Computed values

| Compound | Case | Theory | Remark | Result |
|---|---|---|---|---|
| 4H-SiC | interstitial Ru (Ruᵢ), in the lowest form on its migration path | r2SCAN | a rival form or path lies close; not checked against measurements | ΔV_rel (q = +2, E_F = E_V) 11.9 Å³; relaxation volume ΔV_rel of the +2 charge state, Fermi energy at the conduction band edge 12.6 Å³ |
| diamond cubic Si | substitutional As adjacent to substitutional C (As_Si–C_Si), in its lowest form at each charge | HSE06 | the pair may not be bound | ΔV_rel (q = +1, E_F = E_V) -21.5 Å³; relaxation volume ΔV_rel of the +1 charge state, Fermi energy at the conduction band edge -24.3 Å³; dΔE_f/dε for (001) in-plane biaxial strain (positive in tension), q = +1, ε_F = 0 at the VBM 165 meV/%; rate of change of the formation energy with uniaxial-stress tensile strain along [110], q = +1, Fermi energy at the valence band edge, lowest value over orientations 73 meV/%; max ∂E_form/∂ε for [110] uniaxial stress, tension positive, maximum taken over orientations, charge state q = +1, ε_F = VBM 82 meV/% |